{"compound": "ZnO", "system": "V_O–V_O, defect charge of +2", "method": "r²SCAN", "remark": "such values missed their lab check, which had only other elements", "Zn 2p binding energy shift relative to defect-free bulk in the initial-state approximation (single atom 1.3 Å from the defect centre) [eV]": 2.68, "average change in zinc 2p binding energy from its perfect-crystal value for 2 atoms 2.4 Å from the defect center (initial-state approximation) [eV]": 1.71, "Zn 2p binding energy shift relative to defect-free bulk in the initial-state approximation (single atom 2.9 Å from the defect centre) [eV]": 1.90, "Zn 2p binding energy shift relative to defect-free bulk in the initial-state approximation (single atom 3.0 Å from the defect centre) [eV]": 1.66, "Zn 2p binding energy shift relative to defect-free bulk in the initial-state approximation (single atom 3.4 Å from the defect centre) [eV]": 1.71, "Zn 2p binding energy shift relative to defect-free bulk in the initial-state approximation (single atom 3.9 Å from the defect centre) [eV]": 1.84}